DFT results

With HSE, we obtain for PdTa [P4/nmm, tetragonal] an elastic stiffness coefficient c13 of 174.4 GPa, an elastic stiffness coefficient c33 of 292.8 GPa, an elastic stiffness coefficient c44 of 127.6 GPa and a Poisson's ratio (Voigt–Reuss–Hill average) of 0.322.
Calculations on CdZn3O4 [R-3m] with AK13 yield an optical absorption threshold at 10 per micron of 3.037 eV, a reflectivity R(λ = 589 nm) of 15.45 %, a refractive index at 589 nm of 2.295, an Im(ñ) at 589 nm of 0.014, a refractive index at 193 nm of 2.182 and an Im(ñ) at 193 nm of 0.771.
Calculations on VBBiO [P4/nmm, tetragonal] with r²SCAN yield a magnetization M of 0.47 μ_B/atom.
Calculations on SiCl₃ [R3̄, rhombohedral] (+0.75% shear strain between [1-100] and [11-20]) with rev-vdW-DF2 (remark: doubtful) yield a hole effective mass m_h* harmonically averaged over directions of 2.388 m_0.
Calculations on Ni₃Pt₅Co₂ [C2/m, monoclinic] with GGA-PBEsol yield a minimum first-shell coordination distance d_min of Pt of 2.600 Å and a distance from Pt to its farthest first-shell neighbor of 2.677 Å.
With BLYP, we obtain for Ru2Ta2C3 [C2/m] (remark: doubtful: it includes the strain energy of another functional's geometry) a formation energy of -0.11 eV/atom.
Calculations on Si₂H₂Cl₄ [P2₁/c, monoclinic] with TASK (remark: doubtful) yield a hole effective mass m_h* harmonically averaged over directions of 6.424 m_0.
Calculations on SrCoCuZn [R3m] with MACE-MPA-0 (machine-learned potential) yield a lowest zone-center optical phonon frequency (negative if imaginary) of 67.56 cm-1.
Calculations on a 2D form of Ge₂Bi₂Se₅ with GW (G0W0 from r2SCAN) yield a theoretical minimum direct band gap of 1.072 eV.
With HSE, we obtain for AuCu₅Co₄Hf₆ [Amm2, orthorhombic] (-1.6% uniaxial strain along [001]) a mean atomic volume of 15.6 Å³ per atom.
Calculations on Pb₃GeSe₄ [R3̄m, rhombohedral] with N12 (remark: doubtful: it includes the strain energy of another functional's geometry) yield a ΔE relative to the Pm configuration of -6.876 meV per atom.
With GGA-PBEsol, we obtain for FeCdC₂O₆ [R3̄, rhombohedral] (spins ferromagnetic) a maximum atom-resolved spin moment of 3.485 μ_B.
With r²SCAN, we obtain for Pt5Li [P4/mmm] an electronic DOS in a window of about ±0.2 eV centered on the Fermi energy of 1.273 states/eV per atom, a polycrystalline shear modulus in the Voigt-Reuss-Hill approximation of 56.99 GPa, a Hill Young's modulus E_H of 150.2 GPa, an elastic stiffness coefficient c11 of 327.6 GPa, an elastic stiffness coefficient c12 of 95.31 GPa and an elastic stiffness coefficient c13 of 108.4 GPa.
Calculations on Zn₃Cd₃S₂Te₄ [P3m1, trigonal] with Stillinger-Weber (force field) yield a lowest zone-center optical phonon frequency (negative if imaginary) of 30.63 cm-1.
Calculations on C₄H₁₄I₂CoN₂O₆ [P2₁/c, monoclinic] with r²SCAN yield a compression modulus of 11 GPa.
Calculations on Ni₅Co [P6̄2m, hexagonal] (-2% biaxial strain in the (0001) plane) with TM yield a magnetization M of 0.83 μ_B/atom.
With HSE, we obtain for Al₅Ir₂NiCo₂ [P1̄, triclinic] an electronic DOS in a window of about ±0.4 eV centered on the Fermi energy of 0.269 states/eV per atom.
Calculations on ordered MgGe₀.₅Sn₁.₅O₃ [Cm, monoclinic] with revTPSS (remark: doubtful: it includes the strain energy of another functional's geometry) yield a formation energy of -1.64 eV/atom.
Calculations on TlAuI₄ [C2/m, monoclinic] (at 2 GPa) with r²SCAN yield a theoretical bandgap of 0.33 eV.
Calculations on HfZrO2Se2 [Pmm2] with GW (G0W0 from PBE) yield a theoretical minimum direct band gap of 1.622 eV.
With HSE12+SOC, we obtain for AlZn₂LiSe₄ [I4̄, tetragonal] a compression modulus of 53 GPa.
Calculations on ZnAu₂MgBa [F222, orthorhombic] (I-4m2 order) with r²SCAN yield an electronic DOS in a window of about ±0.4 eV centered on the Fermi energy of 0.443 states/eV per atom.
With r²SCAN, we obtain for Ag₂BaGeS₃Se [P2₁, monoclinic] (-2% biaxial strain in the (100) plane) a theoretical bandgap of 0.96 eV.
Calculations on FeTi₇N₂ [Fm3̄m, cubic] with PBEsol+SOC (remark: not the ground state) yield a magnetization M of 0.18 μ_B/atom.